DFT results

clean (110)-oriented GaP surface, reaction H2Se(g) → SeH* + H* (dissociative adsorption; SeH goes to the Ga atom and H to the P atom) at two bonded surface atoms (bare Ga and bare P), lateral cell size 1.25 nm² by r2SCAN+rVV10 (remark: its k-points omit Γ, so the gap may be too wide) → energy of the slab's highest occupied state with respect to vacuum prior to reaction -5.79 eV, slab LUMO energy relative to vacuum before the reaction step -3.92 eV
amorphous In-Ga-Zn-O (In:Ga:Zn = 3:1:1), Zn atom (bonded to 4 O; to 5 O without the defect; 3.33 Å from the defect) at interstitial H (charge -1; as H on metal; nearest metals In at 1.8 Å, In at 2.0 Å, Ga at 3.2 Å, Zn at 3.3 Å and Ga at 3.5 Å) by LAK on r2SCAN geometries (remark: such values missed their lab check; a learned potential made the glass; usually not the lowest form at this charge) → QCC C_Q for Zn-67 -19.7 MHz
the gas-phase oxidative addition Mo(EtCp)2 + NH3 → MoH(EtCp)2(NH2) by r2SCAN-D4//ωB97X-D3(BJ) (remark: the same calculation in ωB97M-V missed its lab check on activation energies) → Δ‡H at 298 K (triplet PES, referenced to separated reactants) 132.5 kJ mol⁻¹
reaction cod* → cyclo[CH₂CH₂CHCHCH₂CHCHCH]* + H* on Pt(111), cod: 1,5-cyclooctadiene by optB88-vdW//rev-vdW-DF2 (remark: the same calculation in rev-vdW-DF2 missed its lab check) → forward activation barrier from the adsorbed reactant 0.68 eV, transition-state energy relative to the gas-phase reactant -1.47 eV
amorphous oxide of In and Zn in the atomic ratio 1:2, Zn atom (neighbours O at 1.94, 1.97 and 2.02 Å; H at 1.68 Å; nearest metal Zn at 2.94 Å; 1.68 Å from the defect) at an O vacancy holding one H (charge +1; as H on metal; the missing O was bonded to 2 In and 2 Zn; nearest metals Zn at 1.9 Å, In at 2.3 Å, Zn at 2.6 Å, In at 2.7 Å and Zn at 3.1 Å) by DFT-r2SCAN (remark: such values missed their lab check; a learned potential made the glass) → QCC C_Q for Zn-67 -15.1 MHz, asymmetry η_Q of the quadrupole coupling tensor 0.79
amorphous In₂O₃ with an amorphous HfO₂ overlayer, Hf atom (bonded to 6 O at 2.00 to 2.20 Å; 3.0 Å from the defect's centre; 0.5 Å into the amorphous HfO2 from the interface) at an O vacancy with added N (charge +5; 0.4 Å into the amorphous In2O3 from the interface) in a stack by HSE06 ΔSCF (remark: atoms' shifts narrowly missed their lab check; one small model of the interface; includes a wider rearrangement of the stack; an unsure alignment; atoms move off their sites; the passivant doesn't stay bonded at the defect; a lower structure may be missing; the frozen core made Hf's shifts 21% too large in test molecules) → Hf 4f chemical shift relative to the same atom in the absence of the defect 0.20 eV
OH-terminated α-quartz SiO₂(0001) (geminal silanols, 9.7 OH/nm²), etch step (*O)2SiF(OH) + HF(g) + NH3(g) → (*O)2SiF2 + H2O(g) + NH3(g) (HF replacing OH, with NH3 as the proton's relay), 1.44 nm² slab model by transition-state theory on HSE06-D3(BJ)//r2SCAN+rVV10 (remark: r2SCAN+rVV10 missed its lab check on barriers; a higher saddle may lie on the way; a proton is already shared or passed in the adsorbed state; the products lie above the transition state; the saddle covers only a later part of the step; the saddle may be that of another motion) → log10 of the elementary-step rate constant in s⁻¹ from the adsorbed state at T = 25 °C 1.0, log10 of the elementary-step rate constant in s⁻¹ from the adsorbed state at T = 250 °C 6.8, log10 of the elementary-step rate constant in s⁻¹ from the adsorbed state at T = 600 °C 9.9
bare, unpassivated NiSi(010) (space group No. 62, Pnma setting, b shortest), C atom (bonded to 3 H and N; one of 8 alike) of intact adsorbed Zr(NMe2)4, adsorbate coverage of 0.44 per nm² by PBEsol ΔSCF on r2SCAN+rVV10 geometries (remark: not checked against measurements; the thin slab distorts; the surface is metastable, as it has a lower form; partly dissociated, with a bond stretched by over 18%; a charge-transfer final state, so the main line may lie higher) → core-level C 1s binding-energy shift (relative to C bonded to 3 H and N in gaseous Zr(NMe2)4, a mean over 8 such atoms, after adding the adsorbate-free surface's work function) -0.22 eV
CH₃CHOH adsorbed on O-precovered Ru(0001) with 9.8 O atoms per nm², lateral cell area: 1.02 nm² by rev-vdW-DF2 → shortest C-Ru distance (adsorbate C, surface Ru) 2.17 angstrom, shortest O-Ru distance (adsorbate O, surface Ru) 2.18 angstrom, internal C-H bond length of the adsorbate 1.10 angstrom, d(C–C) in the adsorbate 1.51 angstrom, internal C-O bond length of the adsorbate 1.49 angstrom, internal O-H bond length of the adsorbate 0.98 angstrom
hydroxylated α-Al₂O₃(0001) slab bearing 15.3 bridging OH per square nanometer of surface, band of the umbrella of CH3 bonded to Si (2 modes per cell) at the reacting site before the step O-H* + O-SiMe2(NMe2)* → (O)2SiMe2* + HNMe2 (earlier: SiMe2(NMe2)2 binds at O-H and loses NMe2 as HNMe2), A_cell = 1.4 nm² by rev-vdW-DF2 (remark: not checked against measurements) → IR band intensity per simulation cell (electric field along the surface normal) 17 km/mol
adsorbate-free Cu (111) facet, C atom (bonded to 3 H and C; one of 6 alike) of intact adsorbed W(NtBu)2(NMe2)2, adsorbate coverage of 0.67 per nm² by r2SCAN on r2SCAN+rVV10 geometries (remark: the hole is probably overscreened in this small cell; a charge-transfer final state, so the main line may lie higher) → Bader atomic charge q(C) in the core-hole final state, hole charge counted -1.10 e, adsorbate Bader electron gain in the core-hole state (overstates charge transfer) 0.57
Ir(111), with a quarter layer of O in fcc hollows (2×2), C atom (bonded to 3 H and N; C-N 1.45 Å) of intact adsorbed AlH3(NMe3), coverage 0.98 per nm² by r2SCAN+rVV10 (remark: at best metastable, as a reacted form is lower) → minimum C–H bond length 1.09 angstrom, max. C-H bond distance 1.14 angstrom, z coordinate relative to the highest non-hydrogen atom of the slab without adsorbate 1.8 angstrom
aqueous ligand exchange reaction [TiO(OH)₄]²⁻ + C₉H₇NO → [TiO(C₉H₆NO)(OH)₃]²⁻ + H₂O, ligand, in any protonation state: 8-hydroxyquinolinate by LC-ωPBE-D3(BJ)/SMD//B3LYP-D4 with no outer waters (remark: not checked against measurements, and ωB97M-V/SMD's mean absolute error on binding constants is 9.3 log units) → log_10 K (25 °C) 4.5
amorphous oxide of In and Ga in the atomic ratio 1:1, O atom (bonded to 4 In; 3.15 Å from the defect) at an O vacancy (charge 0; the missing O was bonded to 2 In and 1 Ga; nearest metals Ga at 1.6 Å, In at 2.0 Å, In at 2.3 Å, In at 3.6 Å and In at 3.7 Å) by DFT-r2SCAN (remark: not checked against measurements; a learned potential made the glass; with the core hole its sign may differ) → initial-state ΔBE(O 1s) vs. the O mean in the defect-free film 0.54 eV, initial-state contribution to the O 1s binding energy shift, referenced to the same atom with no defect present 0.10 eV
CH₃OH* decomposition to CH₂OH* and H* on the (111) face of rhodium carrying 1.3 acetylacetonate groups per square nanometer, 1.57 nm² cell, acac: acetylacetonate by harmonic transition-state theory on optB88-vdW//rev-vdW-DF2 (remark: the same calculation in rev-vdW-DF2 missed its lab check on clean surfaces' barriers; any barrier to entering the layer is left out) → log10 of the reactive sticking probability at 300 °C, assuming no blocking by the layer -2.5
transition state for gas-phase ligand exchange between SiF₂(CH₃)₂ and Al(CH₃)₃ to give SiF(CH₃)₃ and Al(CH₃)₂F, singlet-state reaction by ωB97X-D3(BJ) → d(Si–F) of the breaking bond 1.79 angstrom, bond order (Mayer) of the Si–F bond undergoing cleavage 0.62, d(Al–C) of the breaking bond 2.04 angstrom, bond order (Mayer) of the Al–C bond undergoing cleavage 0.75, bond-forming Si···C distance 2.45 angstrom, BO_Mayer(Si–C) of the forming bond 0.41
β-Si3N4 (space group P63/m), Ir on Si's site, charge +1 by r2SCAN + T-matrix (remark: not checked against measurements; the defect's scattering is probably a little low; a charged defect's resonance can depend on the cell's size; this method makes the pure crystal's conductivity far too high) → lowest resonance frequency in phonon scattering from the phase shifts, including broad resonances 2.5 THz
IrCl(CO) adsorbed on Al/Ir-terminated IrAl(110) precovered with 4.9 I per nm², 1.02 nm² cell by rev-vdW-DF2 → net atoms-in-molecules (AIM) charge of the adsorbate -1.26 e, ΔΦ (after minus before adsorption) 0.70 eV, ω_max of the adsorbate (harmonic) 1792 cm^-1
Y-substituted Al₀.₆₇Sc₀.₃₃N in the layered hexagonal phase, kept flat, with Y at 16.7% cation-site occupancy, Al₂₄Sc₁₆Y₈N₄₈ SQS supercell, one configuration, coherent with wurtzite (0001) at +2% biaxial strain by DFT (LDA) (remark: not checked against measurements) → a lattice parameter 3.460 angstrom, c-axis lattice parameter 4.469 angstrom
amorphous In-Ga oxide (In:Ga = 1:2), Ga atom (neighbours O at 1.81, 1.82, 1.85 and 1.87 Å; nearest metal Ga at 3.14 Å; 2.42 Å from the defect) at interstitial H (charge +1; as a hydroxyl; nearest metals Ga at 2.4 Å, Ga at 2.5 Å, In at 3.0 Å, Ga at 3.2 Å and Ga at 3.3 Å) by HSE06 ΔSCF on r2SCAN geometries (remark: not checked against measurements; a learned potential made the glass; includes a lasting rearrangement of the glass; without the cell's charged background, about 0.2 eV higher per unit of positive charge) → Ga 2p core-level binding energy shift relative to the Ga average in the defect-free film 0.24 eV
interstitial Ir impurity in hydrogenated silicon carbonitride dielectric (amorphous SiCN:H, [H] = 21 at.%), q = -1, average of the lowest-energy sites of the cells by DFT-r2SCAN (remark: this method missed its lab check; the glass is a bond-switching model; the guest binds to a flaw of the glass in some cells) → first-neighbour distance of the Ir atom 1.85 angstrom
amorphous oxide of Ga and Zn in the atomic ratio 5:1, O atom (bonded to 3 Ga; 3.31 Å from the defect) at an O vacancy (charge +2; the missing O was bonded to 3 Ga; nearest metals Ga at 1.8 Å, Ga at 2.0 Å, Ga at 2.4 Å, Ga at 3.2 Å and Ga at 3.2 Å) by DFT-r2SCAN (remark: such values missed their lab check; a learned potential made the glass) → nuclear quadrupole coupling constant C_Q of ¹⁷O 5.11 MHz, asymmetry η_Q of the quadrupole coupling tensor 0.75
monoclinic ZrO₂, N in an interstitial position (Nᵢ), spin state with total moment 0 μB for defect charge +5 and 1 μB for defect charge +4, metastable form of the defect at charge +5 by HISS (remark: a lower electronic state was found; one charge is never the lowest (negative U); an unsure charge correction; the host also self-traps holes; such values missed their lab check) → vertical photoionization energy for hole emission from charge state +5 2.37 eV
O vacancy near the interfaces of Hf₀.₅Zr₀.₅O₂ over SiO₂ on Si(001), depth 1.0 Å in a-SiO₂ from interface 4, the lower face of Si(001), with 2 Si nearest neighbours by DFT-HSE06 (remark: one site in one model) → total spin moment in charge state 0 0.00 Bohr magnetons, minimum silicon–silicon separation across the vacancy in the 0 charge state 2.43 angstrom
zinc blende ZnTe, Ge replacing Te (Ge_{Te}), -2 charge state, 1 × 10²⁰ defects per cm³, excluding phonon scattering by free carriers by HSE06 (partly with r2SCAN force constants) + T-matrix and Boltzmann transport (remark: the same calculation in r2SCAN missed its lab check on dopants that give free carriers; the defect's scattering is probably a little low; the change in the bonds probably reaches beyond the atoms calculated) → thermal conductivity (lattice part, 200 K) 21.3 W m-1 K-1, thermal conductivity (lattice part, 400 K) 10.7 W m-1 K-1, thermal conductivity (lattice part, 600 K) 6.75 W m-1 K-1
3C-SiC (space group F4̄3m, cubic), Rh replacing Si (Rh_{Si}), spin state with total moment 0 μB for defect charge +1 and 1 μB for defect charge 0 by DD-r2SCAN + one-dimensional multiphonon theory with HSE06 coupling (remark: the carrier changes its orbital on the way; from an extrapolated curve; such values missed their lab check badly, and real capture can be far faster) → direct MPE electron capture cross section at 300 K (initial charge +1) 1.3e-14 cm²
MoO₂Cl₂ on AlN(101̄0) with full NH₂ coverage of the top Al atoms and full H coverage of the top N atoms (one per atom), molecular adsorption, coverage 1.08 nm⁻² by RPBE-D3//r2SCAN+rVV10 (remark: not checked against measurements) → adsorption energy (negative if bound) -1.50 eV
the reaction MoCl* → Mo* + Cl* on Si-terminated Mo3Si(110) precovered with 5.9 O per nm², 1.35 nm² cell by RPBE//rev-vdW-DF2 (remark: the barrier may be too high, as the path starts above the reactants' lowest state; the layer rearranges into a higher form than its reference, and a lower one may exist) → forward activation barrier from the adsorbed reactant 1.09 eV, change in apparent activation energy relative to the clean surface, both measured from the gas phase -0.18 eV
gas-phase reaction Mo(cyclo[CH2CHCHCHCHCHCH])(CO)2 + Si(CH3)(OSiH3)3 → Mo(cyclo[CH2CHCHCHCHCHCH])(Si(OSiH3)3)(CH3)(CO)2, second reactant: a molecular model of a methyl; surface modeled: a low-k organosilicate by r2SCAN-D4//ωB97X-D3(BJ) (remark: not checked against measurements) → ΔH‡ (298 K, singlet path, vs. separated reactants) 14.7 kJ mol⁻¹
ZrB₂ (space group P6/mmm, hexagonal), vacancy-assisted vanadium migration, substitutional on the Zr site, paired with V_Zr by RPBE on r2SCAN geometries (remark: not checked against measurements; activation energies built on it missed their lab check) → migration energy in the (001) plane 5.46 eV, upper bound on the barrier to 3D long-range migration, E_m 7.87 eV, maximum saddle-point energy of the dopant-moving jumps, with the lowest dopant–vacancy pair as zero 4.93 eV
amorphous In-Ga-Zn-O (In:Ga:Zn = 1:2:1), Zn atom (bonded to 4 O; to 6 O without the defect; 2.67 Å from the defect) at an O vacancy holding two H (charge +2; as one H on metal and a hydroxyl; the missing O was bonded to 2 Ga and 1 Zn; nearest metals Ga at 1.6 Å, Zn at 2.7 Å, Ga at 2.8 Å, Ga at 2.8 Å and Ga at 3.1 Å) by HSE06 on r2SCAN geometries (remark: such values missed their lab check; a learned potential made the glass) → QCC C_Q for Zn-67 -15.3 MHz
amorphous oxide of In and Zn in the atomic ratio 1:3, Zn atom (neighbours O at 1.95, 1.95, 2.00 and 2.10 Å; nearest metal Zn at 2.86 Å; 2.65 Å from the defect) at an O vacancy (charge +2; the missing O was bonded to 2 In and 1 Zn; nearest metals In at 2.4 Å, In at 2.4 Å, Zn at 2.7 Å, Zn at 3.0 Å and Zn at 3.4 Å) by DFT-r2SCAN (remark: not checked against measurements; a learned potential made the glass; without the cell's charged background, about 0.2 eV higher per unit of positive charge; with the core hole its sign may differ) → initial-state ΔBE(Zn 1s) vs. the Zn mean in the defect-free film 0.16 eV, initial-state contribution to the Zn 1s binding energy shift, referenced to the same atom with no defect present 0.39 eV